First-principles data

With DFT-PBEsol, we obtain for Sn₂CdPb₂S₅ (space group #166) a volume of 23.7 Å³ per atom. Calculations on rutile MgF₂ (strained +4.5% in shear between [001] and [110]) with DFT-PBEsol yield a lowest optical phonon at the zone centre (negative if imaginary) of 84.02 cm⁻¹, a mean lattice thermal conductivity at 300 K of 19.37 W/(m K), a lattice thermal conductivity across the c axis at 300 K of 16.11 W/(m K), a lattice thermal conductivity along the c axis at 300 K of 25.89 W/(m K) and a mean lattice thermal conductivity at 300 K with a single isotope of each element of 19.63 W/(m K). Measurements on unstrained MgF2 (P42/mnm) find a thermal conductivity of 14.7 W/(m K) (ceramic, 300 K, hot pressed), a thermal conductivity of 21 W/(m K) (single crystal, in the basal plane) and a thermal conductivity of 0.21 W/(cm K), or 21 W/(m K) (single crystal, along c, at 273 or 293 K). With TM, we obtain for FeBiO₃ (space group #6) (remark: not the ground state; doubtful: the gap is so narrow that the bands may be crossed or inverted) a calculated band gap of 0.10 eV. With DFT (r2SCAN), we obtain for PtIr (space group #51) a density of states within about 0.2 eV of the Fermi level of 1.521 states/eV per atom. Calculations on SrB₂SiS₆ (space group #1) with DFT (r2SCAN) yield a lowest optical phonon at the zone centre (negative if imaginary) of 75.49 cm⁻¹, a mean electronic relative permittivity of 5.444 and a long-wavelength refractive index (mean over directions) of 2.333. With DFT-PBEsol, we obtain for LaSr (space group #187) (remark: without LO-TO splitting) a highest zone-center phonon frequency of 107 cm⁻¹. Calculations on BiIn₂Sb (space group #115) with LAK (remark: doubtful: it includes the strain energy of another functional's geometry) yield an energy of mixing from InSb and InBi in the F-43m structure of 7.025 meV/atom. Calculations on TiZrN (space group #65) with hybrid DFT (HSE06) yield a bulk modulus of 206 GPa.